r2SCAN-D4//ωB97X-D3(BJ) run on gas-phase dissociative electron attachment e⁻ + In(CH2tBu)Cl2 → InCl2⁻ + CH2tBu (remark: not checked against measurements) finished: thermochemical onset at 0 K = -0.82 eV
PBE0-D3(BJ)//ωB97X-D3(BJ) run on gas-phase dissociative ionization e⁻ + CrCp → Cr⁺ + Cp + 2 e⁻ (remark: not checked against measurements) finished: thermochemical onset at 0 K = 9.33 eV
PBE0-D3(BJ)//ωB97X-D3(BJ) run on gas-phase dissociative ionization e⁻ + RuMe(CO)2 → RuMe(CO) + CO⁺ + 2 e⁻ (remark: not checked against measurements) finished: thermochemical onset at 0 K = 15.78 eV
B2GP-PLYP-D3(BJ)//ωB97X-D3(BJ) run on electron-induced cleavage of a free Ga(SiCl3)Cl2 molecule into neutral GaCl2, the SiCl3⁺ fragment ion and 2 outgoing electrons (remark: not checked against measurements) finished: thermochemical onset at 0 K = 10.72 eV